Simulation summary

gaseous Ru(C6H6)(chd), chd: 1,3-cyclohexadiene | PBE0-D3(BJ) | shortest center-to-ligand Ru-C bond length: 2.120 Å | longest Ru–C distance, centre to ligand: 2.227 Å | q(Ru) from IAO population analysis, central atom: 0.58 e | Bader charge on the central Ru: 0.62 e
β-Ga2O3 (C2/m) with H on 1.11% of the O sites (6.3×10²⁰ cm⁻³), periodic array of neutral dopants, site beside 3 Ga (1 of them tetrahedral), at the undoped r2SCAN lattice, site symmetry m, no spin-orbit coupling | DFT-r2SCAN (remark: the same calculation in HSE06 missed its lab check; another form is close in energy, and other methods may prefer it) | optical bandgap increase with E_F raised rigidly in the undoped host bands to give the same electron count: 0.845 eV | optical effective mass for the same electron doping modeled by a rigid Fermi-level shift in the undoped host: 0.390 m₀ | unscreened free-carrier plasma energy from rigid filling of the undoped host's conduction bands to the same electron concentration: 1.50 eV
a-InGaZnO₄, Ga atom (bonded to 4 O; 3.74 Å from the defect) at interstitial H (charge -1; as H on metal; nearest metals Zn at 1.7 Å, Zn at 1.7 Å, In at 2.6 Å, Ga at 3.3 Å and Zn at 3.3 Å) | DFT-r2SCAN (remark: such values missed their lab check; a learned potential made the glass; usually not the lowest form at this charge) | ⁷¹Ga quadrupolar coupling constant C_Q: 8.5 MHz | electric field gradient asymmetry parameter: 0.82
a-SiO₂ (4.1 OH/nm²), reaction [C2H3O2]* + HfCp2Cl2 → Cl* + [C2H3O2]Hf(C5H5)2Cl (HfCp2Cl2 = dichlorobis(cyclopentadienyl)hafnium) at a full inhibitor layer of acetic acid (bound by AcOH + OH* → C2H3O2* + H2O; 3.4 per nm²), less one molecule per cell,, in-plane cell area 1.45 nm², pressure of the gas 10 Pa | transition-state theory on ωB97M-V//r2SCAN+rVV10 (remark: not checked against measurements; one patch of a glass that a learned potential made; the slab has a lower form; with estimated vibrations) | lg(r_net / s⁻¹) per site, competing pathways excluded, T = 150 °C: -18.0 | lg(r_net / s⁻¹) per site, competing pathways excluded, T = 250 °C: -15.1 | lg(r_net / s⁻¹) per site, competing pathways excluded, T = 350 °C: -13.0
acetic acid adsorbed on hydroxylated β-Ga2O3(010), with 5.8 terminal OH and 5.8 bridging OH per nm², molecularly adsorbed at 0.73 per nm² | HSE06-D3//r2SCAN+rVV10 (remark: not checked against measurements) | energy of adsorption, negative when adsorption is favorable: -1.32 eV
AlCl3 [C2/m] | r2SCAN+rVV10//rev-vdW-DF2 (remark: not checked against measurements) | ΔG_f(200 °C) from Al(s) and Cl₂(g, 1 bar), harmonic approximation: -1.532 eV per atom | ΔG_f(300 °C) from Al(s) and Cl₂(g, 1 bar), harmonic approximation: -1.470 eV per atom | ΔG_f(400 °C) from Al(s) and Cl₂(g, 1 bar), harmonic approximation: -1.408 eV per atom
scandium-doped wurtzite AlN (33.3% of cation sites), zero external stress, random alloy modelled by one Al₃₂Sc₁₆N₄₈ SQS | DFT-PBEsol | open-circuit longitudinal sound velocity along the c axis: 8.48 km/s
Al(C₂H₅)* + H* -> Al* + C₂H₆* on CoAl(110) (Al/Co termination) | rev-vdW-DF2 | d(Al–C) at the transition state for the bond being cleaved: 2.18 Å | transition-state C–H distance for the bond being formed: 1.46 Å | TS imaginary mode frequency with a frozen slab (absolute value): 1258 1/cm | net atomic Bader charges summed over the adsorbate in the transition state: 0.78 e | zero-point energy correction to the forward activation energy: -0.02 eV
Ru [P63/mmc], free-standing 0.64 nm thick (0001) film, 3 atomic layers, with 7.9 Cl atoms/nm² adsorbed in an ordered layer on the top face | DFT-r2SCAN | geometry-optimised interlayer separation (layers 1 and 2 from the top): 2.052 Å | geometry-optimised interlayer separation (layers 2 and 3 from the top): 2.069 Å
Ce-substituted Pca2₁ Hf₀.₅Zr₀.₅O₂, 6.25% of cation sites, 0% biaxially strained (001) film, disorder represented by a single Hf₁₅Zr₁₅Ce₂O₆₄ SQS, concerted polarization flip via Pbcm as the oxygens pass between cations from one side of their plane to the other | DFT (LDA) (remark: the same calculation in r2SCAN+rVV10 missed its lab check; real films switch at far lower fields) | forward intrinsic coercive field (maximum-slope estimate from the switching path): 17.0 MV/cm | backward intrinsic coercive field (maximum-slope estimate from the switching path): 16.6 MV/cm
an isolated pair of neutral Be and Ru atoms, lowest electronic state found, spin-unrestricted | scalar-relativistic Hartree-Fock (remark: unlike r2SCAN's) | net number of unpaired electrons at 1 Å: 2 | net number of unpaired electrons at 1.8 Å: 4
gas-phase reaction AlCp3 + H2O → AlCp2(OH) + CpH | ωB97M(2)//PBE0-D3(BJ) (remark: not checked against measurements; the reactants first form a complex; the barrier from the reactants' complex may be much higher) | apparent enthalpy barrier of the single step at 298 K, relative to infinitely separated reactants: -29.0 kJ mol⁻¹